amorphous Ga-Zn oxide (Ga:Zn = 2:1), Zn atom (bonded to 4 O; 3.41 Å from the defect) at an O vacancy holding one H (charge -1; as H on metal; the missing O was bonded to 2 Ga and 2 Zn; nearest metals Ga at 1.6 Å, Ga at 2.1 Å, Zn at 2.4 Å, Zn at 3.3 Å and Zn at 3.4 Å) / DFT (r2SCAN) (remark: not checked against measurements; a learned potential made the glass; metals trap two of the electrons; includes a lasting rearrangement of the glass; without the cell's charged background, about 0.2 eV higher per unit of positive charge; with the core hole its sign may differ) / initial-state Zn 1s binding-energy shift (relative to its element's mean in the defect-free film): -0.10 eV / initial-state Zn 1s binding-energy shift (relative to the same atom without the defect): -0.13 eV
amorphous In-Ga-Zn oxide (In:Ga:Zn = 2:3:1), Zn atom (bonded to 4 O; 3.74 Å from the defect) at interstitial H (charge +1; as a hydroxyl; nearest metals Ga at 2.6 Å, Ga at 2.6 Å, In at 2.7 Å, Zn at 2.8 Å and Ga at 2.8 Å) / DFT (r2SCAN) (remark: not checked against measurements; a learned potential made the glass; includes a lasting rearrangement of the glass; without the cell's charged background, about 0.2 eV higher per unit of positive charge; with the core hole its sign may differ) / initial-state Zn 1s binding-energy shift (relative to its element's mean in the defect-free film): 0.13 eV / initial-state Zn 1s binding-energy shift (relative to the same atom without the defect): -0.08 eV
amorphous In-Ga-Zn oxide (In:Ga:Zn = 1:4:1), Zn atom (bonded to 5 O; to 4 O without the defect; 3.07 Å from the defect) at interstitial H (charge -1; as a hydroxyl; nearest metals Ga at 2.4 Å, Ga at 2.6 Å, Zn at 2.7 Å, Ga at 2.8 Å and In at 3.0 Å) / DFT (r2SCAN) (remark: not checked against measurements; a learned potential made the glass; it may ionize in a larger cell; metals trap two of the electrons, and in HSE06 such forms are almost never as stable as charge +1; without the cell's charged background, about 0.2 eV higher per unit of positive charge; with the core hole its sign may differ) / initial-state Zn 1s binding-energy shift (relative to its element's mean in the defect-free film): 0.10 eV / initial-state Zn 1s binding-energy shift (relative to the same atom without the defect): -0.18 eV
a-In–Ga–Zn–O with cation ratio In:Ga:Zn = 2:1:1, Zn atom (bonded to 4 O; 2.17 Å from the defect) at an O vacancy with one H 2.6 Å away (charge -1; as H on metal; the missing O was bonded to 1 In, 1 Ga and 2 Zn; the metals nearest to the vacant site are Ga at 1.6 Å, In at 1.7 Å, Zn at 2.2 Å, Zn at 2.3 Å and Zn at 3.6 Å) / DFT (r2SCAN) (remark: not checked against measurements; a learned potential made the glass; metals trap two of the electrons, and in HSE06 such forms are almost never as stable as charge +1; without the cell's charged background, about 0.2 eV higher per unit of positive charge; with the core hole its sign may differ) / initial-state Zn 1s binding-energy shift (relative to its element's mean in the defect-free film): 0.47 eV / initial-state Zn 1s binding-energy shift (relative to the same atom without the defect): 0.41 eV
amorphous Ga-Zn-O with Ga:Zn = 1:2, Zn atom (bonded to 4 O; 2.83 Å from the defect) at interstitial H (charge -1; as H on metal; nearest metals Zn at 1.7 Å, Ga at 1.8 Å, Ga at 2.7 Å, Zn at 2.8 Å and Zn at 3.0 Å) / DFT (r2SCAN) (remark: not checked against measurements; a learned potential made the glass; usually not the lowest form at this charge; includes a lasting rearrangement of the glass; without the cell's charged background, about 0.2 eV higher per unit of positive charge; with the core hole its sign may differ) / initial-state Zn 1s binding-energy shift (relative to its element's mean in the defect-free film): -0.21 eV / initial-state Zn 1s binding-energy shift (relative to the same atom without the defect): 0.07 eV
amorphous Ga-Zn oxide (Ga:Zn = 1:1), Zn atom (bonded to 4 O; 3.13 Å from the defect) at an O vacancy holding one H (charge +1; as H on metal; the missing O was bonded to 2 Ga and 1 Zn; nearest metals Ga at 1.6 Å, Ga at 2.0 Å, Zn at 2.5 Å, Zn at 3.1 Å and Zn at 3.3 Å) / DFT (r2SCAN) (remark: not checked against measurements; a learned potential made the glass; without the cell's charged background, about 0.2 eV higher per unit of positive charge; with the core hole its sign may differ) / initial-state Zn 1s binding-energy shift (relative to its element's mean in the defect-free film): 0.32 eV / initial-state Zn 1s binding-energy shift (relative to the same atom without the defect): 0.52 eV
amorphous In-Zn-O with In:Zn = 1:2, Zn atom (bonded to 4 O; 2.92 Å from the defect) at an O vacancy holding one H (charge -1; as H on metal; the missing O was bonded to 4 Zn; nearest metals Zn at 1.7 Å, Zn at 1.7 Å, Zn at 1.9 Å, Zn at 2.3 Å and Zn at 3.2 Å) / DFT (r2SCAN) (remark: not checked against measurements; a learned potential made the glass; it may ionize in a larger cell; metals trap two of the electrons, and in HSE06 such forms are almost never as stable as charge +1; without the cell's charged background, about 0.2 eV higher per unit of positive charge; with the core hole its sign may differ) / initial-state Zn 1s binding-energy shift (relative to its element's mean in the defect-free film): 0.03 eV / initial-state Zn 1s binding-energy shift (relative to the same atom without the defect): 0.08 eV
amorphous In-Zn-O with In:Zn = 1:5, Zn atom (bonded to 4 O; 3.50 Å from the defect) at an O vacancy (charge +2; the missing O was bonded to 2 In and 2 Zn; nearest metals Zn at 2.3 Å, Zn at 2.4 Å, In at 2.4 Å, In at 2.7 Å and Zn at 2.9 Å) / DFT (r2SCAN) (remark: not checked against measurements; a learned potential made the glass; without the cell's charged background, about 0.2 eV higher per unit of positive charge; with the core hole its sign may differ) / initial-state Zn 1s binding-energy shift (relative to its element's mean in the defect-free film): 0.11 eV / initial-state Zn 1s binding-energy shift (relative to the same atom without the defect): 0.17 eV
amorphous Ga-Zn-O with Ga:Zn = 5:1, Zn atom (bonded to 4 O; 3.95 Å from the defect) at interstitial H (charge -1; as a hydroxyl; nearest metals Ga at 2.5 Å, Ga at 2.5 Å, Ga at 2.5 Å, Zn at 2.6 Å and Ga at 3.2 Å) / DFT (r2SCAN) (remark: not checked against measurements; a learned potential made the glass; metals trap two of the electrons; without the cell's charged background, about 0.2 eV higher per unit of positive charge; with the core hole its sign may differ) / initial-state Zn 1s binding-energy shift (relative to its element's mean in the defect-free film): -0.51 eV / initial-state Zn 1s binding-energy shift (relative to the same atom without the defect): -0.01 eV
amorphous In-Zn-O with In:Zn = 2:1, Zn atom (bonded to 4 O; 2.39 Å from the defect) at interstitial H (charge -1; as a hydroxyl; nearest metals Zn at 2.4 Å, In at 2.8 Å, In at 2.9 Å, In at 3.0 Å and In at 3.1 Å) / DFT (r2SCAN) (remark: not checked against measurements; a learned potential made the glass; metals trap two of the electrons, and in HSE06 such forms are almost never as stable as charge +1; without the cell's charged background, about 0.2 eV higher per unit of positive charge; with the core hole its sign may differ) / initial-state Zn 1s binding-energy shift (relative to its element's mean in the defect-free film): 0.10 eV / initial-state Zn 1s binding-energy shift (relative to the same atom without the defect): 0.09 eV
amorphous In-Zn-O with In:Zn = 1:3, Zn atom (bonded to 3 O; 3.85 Å from the defect) at interstitial H (charge -1; as H on metal; nearest metals Zn at 1.6 Å, In at 1.9 Å, Zn at 2.4 Å, Zn at 3.1 Å and Zn at 3.4 Å) / DFT (r2SCAN) (remark: not checked against measurements; a learned potential made the glass; usually not the lowest form at this charge; without the cell's charged background, about 0.2 eV higher per unit of positive charge; with the core hole its sign may differ) / initial-state Zn 1s binding-energy shift (relative to its element's mean in the defect-free film): 0.97 eV / initial-state Zn 1s binding-energy shift (relative to the same atom without the defect): 0.06 eV
a-In–Ga–Zn–O with cation ratio In:Ga:Zn = 1:1:2, Zn atom (bonded to 4 O; 3.53 Å from the defect) at an O vacancy (charge +2; the missing O was bonded to 1 Ga and 3 Zn; nearest metals Zn at 1.7 Å, Zn at 2.4 Å, Ga at 2.4 Å, Zn at 3.0 Å and Ga at 3.3 Å) / DFT (r2SCAN) (remark: not checked against measurements; a learned potential made the glass; includes a lasting rearrangement of the glass; without the cell's charged background, about 0.2 eV higher per unit of positive charge; with the core hole its sign may differ) / initial-state Zn 1s binding-energy shift (relative to its element's mean in the defect-free film): 0.18 eV / initial-state Zn 1s binding-energy shift (relative to the same atom without the defect): 0.01 eV
amorphous Ga-Zn-O with Ga:Zn = 1:5, Zn atom (bonded to 4 O; 3.84 Å from the defect) at an O vacancy holding one H (charge -1; as H on metal; the missing O was bonded to 2 Ga and 1 Zn; nearest metals Ga at 1.6 Å, Zn at 2.0 Å, Ga at 2.9 Å, Zn at 3.0 Å and Zn at 3.3 Å) / DFT (r2SCAN) (remark: not checked against measurements; a learned potential made the glass; metals trap two of the electrons, and in HSE06 such forms are almost never as stable as charge +1; without the cell's charged background, about 0.2 eV higher per unit of positive charge; with the core hole its sign may differ) / initial-state Zn 1s binding-energy shift (relative to its element's mean in the defect-free film): 0.13 eV / initial-state Zn 1s binding-energy shift (relative to the same atom without the defect): -0.10 eV
a-In–Ga–Zn–O with cation ratio In:Ga:Zn = 1:1:4, Zn atom (with a share of the trapped electrons; neighbours O at 2.04, 2.07 and 2.11 Å; nearest metal Zn at 2.67 Å; 1.57 Å from the defect) at an O vacancy with one H 3.4 Å away (charge -1; as H on metal; the missing O was bonded to 1 Ga and 2 Zn; the metals nearest to the vacant site are Zn at 1.6 Å, Zn at 1.7 Å, Zn at 2.1 Å, Zn at 2.2 Å and Zn at 3.3 Å) / DFT (r2SCAN) (remark: not checked against measurements; a learned potential made the glass; it may ionize in a larger cell; metals trap two of the electrons, and in HSE06 such forms are almost never as stable as charge +1; includes a lasting rearrangement of the glass; without the cell's charged background, about 0.2 eV higher per unit of positive charge; with the core hole its sign may differ) / initial-state Zn 1s binding-energy shift (relative to its element's mean in the defect-free film): 0.64 eV / initial-state Zn 1s binding-energy shift (relative to the same atom without the defect): 0.82 eV
amorphous In-Ga-Zn oxide (In:Ga:Zn = 5:1:6), Zn atom (bonded to 4 O; 2.80 Å from the defect) at an O vacancy holding two H (charge 0; as two H on metals; the missing O was bonded to 1 In and 2 Zn; nearest metals Zn at 1.9 Å, In at 2.1 Å, Zn at 2.1 Å, Zn at 2.8 Å and Zn at 3.0 Å) / DFT (r2SCAN) (remark: not checked against measurements; a learned potential made the glass; includes a lasting rearrangement of the glass; with the core hole its sign may differ) / initial-state Zn 1s binding-energy shift (relative to its element's mean in the defect-free film): 0.25 eV / initial-state Zn 1s binding-energy shift (relative to the same atom without the defect): -0.02 eV
amorphous In-Zn-O with In:Zn = 5:1, Zn atom (bonded to 4 O; 3.71 Å from the defect) at interstitial H (charge -1; as a hydroxyl; nearest metals In at 2.6 Å, In at 2.7 Å, In at 2.7 Å, In at 3.0 Å and In at 3.1 Å) / DFT (r2SCAN) (remark: not checked against measurements; a learned potential made the glass; it may ionize in a larger cell; metals trap two of the electrons, and in HSE06 such forms are almost never as stable as charge +1; includes a lasting rearrangement of the glass; without the cell's charged background, about 0.2 eV higher per unit of positive charge; with the core hole its sign may differ) / initial-state Zn 1s binding-energy shift (relative to its element's mean in the defect-free film): 0.07 eV / initial-state Zn 1s binding-energy shift (relative to the same atom without the defect): -0.09 eV
a-In–Ga–Zn–O with cation ratio In:Ga:Zn = 1:3:6, Zn atom (bonded to 4 O; 3.97 Å from the defect) at interstitial H (charge -1; as a hydroxyl; nearest metals Zn at 2.6 Å, Zn at 2.7 Å, Zn at 2.9 Å, Ga at 3.0 Å and In at 3.2 Å) / DFT (r2SCAN) (remark: not checked against measurements; a learned potential made the glass; it may ionize in a larger cell; metals trap two of the electrons, and in HSE06 such forms are almost never as stable as charge +1; without the cell's charged background, about 0.2 eV higher per unit of positive charge; with the core hole its sign may differ) / initial-state Zn 1s binding-energy shift (relative to its element's mean in the defect-free film): -0.15 eV / initial-state Zn 1s binding-energy shift (relative to the same atom without the defect): -0.16 eV
amorphous In-Ga-Zn oxide (In:Ga:Zn = 5:1:3), Zn atom (bonded to 4 O; 2.78 Å from the defect) at interstitial H (charge -1; as H on metal; nearest metals In at 1.8 Å, In at 1.9 Å, Zn at 2.8 Å, Ga at 2.9 Å and Zn at 3.2 Å) / DFT (r2SCAN) (remark: not checked against measurements; a learned potential made the glass; usually not the lowest form at this charge; without the cell's charged background, about 0.2 eV higher per unit of positive charge; with the core hole its sign may differ) / initial-state Zn 1s binding-energy shift (relative to its element's mean in the defect-free film): 0.06 eV / initial-state Zn 1s binding-energy shift (relative to the same atom without the defect): 0.13 eV
amorphous form of InGaZnO₄, Zn atom (bonded to 4 O; 3.40 Å from the defect) at interstitial H (charge +1; as a hydroxyl; nearest metals Ga at 2.6 Å, In at 2.7 Å, In at 2.7 Å, Ga at 3.0 Å and Zn at 3.4 Å) / DFT (r2SCAN) (remark: not checked against measurements; a learned potential made the glass; includes a lasting rearrangement of the glass; without the cell's charged background, about 0.2 eV higher per unit of positive charge; with the core hole its sign may differ) / initial-state Zn 1s binding-energy shift (relative to its element's mean in the defect-free film): -0.09 eV / initial-state Zn 1s binding-energy shift (relative to the same atom without the defect): -0.12 eV
a-In–Ga–Zn–O with cation ratio In:Ga:Zn = 1:3:2, Zn atom (bonded to 4 O; 2.85 Å from the defect) at an O vacancy holding two H (charge +2; as one H on metal and a hydroxyl; the missing O was bonded to 1 Ga and 3 Zn; nearest metals Zn at 1.8 Å, Zn at 1.9 Å, Ga at 2.2 Å, Zn at 2.9 Å and Ga at 3.3 Å) / DFT (r2SCAN) (remark: not checked against measurements; a learned potential made the glass; without the cell's charged background, about 0.2 eV higher per unit of positive charge; with the core hole its sign may differ) / initial-state Zn 1s binding-energy shift (relative to its element's mean in the defect-free film): 0.59 eV / initial-state Zn 1s binding-energy shift (relative to the same atom without the defect): 0.62 eV
a-In–Ga–Zn–O with cation ratio In:Ga:Zn = 2:1:3, Zn atom (bonded to 3 O; to 4 O without the defect; 2.73 Å from the defect) at interstitial H (charge -1; as a hydroxyl; nearest metals Zn at 2.5 Å, In at 2.7 Å, Zn at 2.7 Å, Zn at 2.8 Å and In at 3.1 Å) / DFT (r2SCAN) (remark: not checked against measurements; a learned potential made the glass; metals trap two of the electrons, and in HSE06 such forms are almost never as stable as charge +1; includes a lasting rearrangement of the glass; without the cell's charged background, about 0.2 eV higher per unit of positive charge; with the core hole its sign may differ) / initial-state Zn 1s binding-energy shift (relative to its element's mean in the defect-free film): 0.72 eV / initial-state Zn 1s binding-energy shift (relative to the same atom without the defect): 0.53 eV